First-principles data

At the r2SCAN meta-GGA level, MgZr2Al (P4/mmm, #123) shows a Re εr at 633 nm wavelength of -0.82 and an ε2 at 633 nm of 17.
According to r2SCAN+rVV10, AgInAs2Se6 (P-31c, #163) has an EFG Vzz (As) of -0.60 ×10²¹ V/m², a η of the EFG at As of 0.00, an absolute value of the nuclear quadrupole coupling constant of arsenic of 4.50 MHz, a position of the highest-frequency peak in the arsenic NQR spectrum of 2.25 MHz, an EFG Vzz (Se) of 45.8 ×10²¹ V/m² and a η of the EFG at Se of 0.39.
According to HSE06 hybrid DFT, PmYNb2O8 (I-4, #82) (remark: 4f levels left out) has a theoretical energy band gap of 5.53 eV.
According to r2SCAN meta-GGA, Tl2PdF8 (C2/m, #12) has a net magnetization of 0.00 μB per atom.
According to r2SCAN+rVV10, C2H4AgN3S2 (P2_1/c, #14) has an EFG Vzz (Ag) of -9.77 ×10²¹ V/m² and a η of the EFG at Ag of 0.30.
At the r2SCAN meta-GGA level, V6GaSb (Amm2) shows a D(EF) with spin-orbit interaction of 0.53 per eV per atom.
At the r2SCAN+rVV10 level, KCeFeSe3 (Cmcm, #63) shows a maximum integrated spin magnetization within an atomic sphere of 3.30 μB and a ΔE (lowest non-altermagnetic order minus lowest altermagnetic order) of -41 meV per magnetic atom.
According to r2SCAN meta-GGA, La3MnIn3Ge2 (P-62m) has a number of 4p electrons per germanium atom in filled states of 2.8 and a centre of gravity of the occupied Ge 4p states with respect to the Fermi energy of -2.27 eV.
At the HSE06 hybrid DFT level, Pd8As2Se (C2/m, #12) shows a theoretical energy band gap of 0.00 eV.
At the r2SCAN meta-GGA level, Sc8GeSe4S3 (R-3m, #166) shows a Fermi-level DOS projected onto Sc 3d orbitals (per eV per Sc atom) of 0.79, a Fermi-level DOS projected onto Ge 4s orbitals (per eV per Ge atom) of 0.005, a Fermi-level DOS projected onto Ge 4p orbitals (per eV per Ge atom) of 0.086, a Fermi-level DOS projected onto Se 4p orbitals (per eV per Se atom) of 0.069 and a Fermi-level DOS projected onto S 3p orbitals (per eV per S atom) of 0.037.
According to r2SCAN meta-GGA, Zr2TiZnN (P4/mmm) has a Re εr at 633 nm wavelength of 5.1 and an ε2 at 633 nm of 21.
According to r2SCAN meta-GGA, MgHgSi2As4 (I-4, #82) has a Bader volume averaged over Mg sites of 7.2 Å³, a Bader volume averaged over Hg sites of 27.2 Å³, a Bader volume averaged over Si sites of 13.6 Å³ and a Bader volume averaged over As sites of 31.9 Å³.